orthorhombic Cd3Hg2CaF12 (space group Pmm2), hydrogen interstitial (H_i) by the study of a defect in HSE06 (with r2SCAN+rVV10's lattice and size correction) -> formation energy of interstitial H⁺ at the valence-band top, from H2 gas, by HSE06 -2.36 eV
hexagonal YNaO2 (space group P63/mmc) by hybrid DFT (HSE06) -> calculated least direct gap 5.67 eV, calculated band gap with spin-orbit coupling 5.51 eV, density 4.26 g/cm³, energy above competing phases 33 meV/atom